Computed values

La3Pd3Au2 (P-62m) was studied in r2SCAN, where its average Bader volume of La equals 21.6 Å3, its average Bader volume of Pd equals 23.1 Å3 and its average Bader volume of Au equals 27.2 Å3.

Within r2SCAN, Sr3Au7Ge4 (Imm2) is found to have a Sr 4d contribution to N(E_F) in states per eV per Sr atom of 0.27, an Au 5d contribution to N(E_F) in states per eV per Au atom of 0.085, a Ge 4s contribution to N(E_F) in states per eV per Ge atom of 0.051 and a Ge 4p contribution to N(E_F) in states per eV per Ge atom of 0.37.

Mg3In2S6 (R3) was studied in r2SCAN+rVV10, where its elastic shear modulus equals 17.0 GPa, its Young's modulus equals 44.5 GPa, its Poisson's ratio (μ) equals 0.31, its density equals 3.07 g/cm3, its bulk modulus (K) equals 39.1 GPa and its universal anisotropy equals 0.08.

Within r2SCAN, Sr3Zn2Ga9 (Immm) is found to have a Sr 4d contribution to N(E_F) in states per eV per Sr atom of 0.36, a Zn 3d contribution to N(E_F) in states per eV per Zn atom of 0.010, a Ga 4s contribution to N(E_F) in states per eV per Ga atom of 0.066 and a Ga 4p contribution to N(E_F) in states per eV per Ga atom of 0.25.

Sc3Mg2Ir (Cmmm) was studied in r2SCAN, where its hyperbolic window width equals 0.00 eV and its mean imaginary part of the interband dielectric function from 800 to 2500 nm equals 35.

Within r2SCAN, Cu3Zn2 (Fdd2) is found to have a Bader partial charge averaged over Cu sites of -0.13 e and a Bader partial charge averaged over Zn sites of 0.19 e.

Within r2SCAN, Ba2Ag2ZnO2Se2 (Cmce) is found to have an energy offset between the first and second valence bands of 0.00 eV.

Within r2SCAN, YCr6P4 (P-6m2) is found to have an E_f of -0.64 eV per atom.

Ba4Sr3Ca4 (C2/m) was studied in r2SCAN, where its Ba 5d contribution to N(E_F) in states per eV per Ba atom equals 1.03, its Sr 4d contribution to N(E_F) in states per eV per Sr atom equals 0.81 and its Ca 3d contribution to N(E_F) in states per eV per Ca atom equals 0.53.

Within r2SCAN+rVV10 shifted to the HSE06 gap, C15H11ClLiN3O4 (P-1) is found to have a refractive index n at 52° from [010] (λ = 589 nm) of 1.54, a refractive index n at 43° from [010] (λ = 589 nm) of 2.02 and a refractive index n at 32° from [100] (λ = 589 nm) of 2.12.

Y2Au4GaAl3 (P-4m2) was studied in r2SCAN, where its bulk modulus B_0 equals 112 GPa.

Within r2SCAN+rVV10, C2H6TeSBr4 (P-1) is found to have a calculated minimum direct band gap with spin-orbit coupling of 2.06 eV.

RbBiHgI6 (P312) was studied in r2SCAN+rVV10, where its calculated E_gap equals 2.03 eV.

Within r2SCAN, ScPtCu2 (I4/mmm) is found to have a density of states at the Fermi energy of 0.40 per eV per atom.

Cu2ZnF6 (Pnnm) was studied in r2SCAN, where its hull distance equals 44 meV per atom, its cohesive energy (E_coh) equals 3.66 eV per atom and its density equals 4.72 g/cm3.

Within r2SCAN+rVV10, AgC6F5 (Cmcm) is found to have an elastic shear modulus of 8.3 GPa, a Young's modulus of 21.8 GPa, a Poisson's ratio (μ) of 0.32, a density of 3.03 g/cm3, a bulk modulus (K) of 20.2 GPa and a universal anisotropy of 1.5.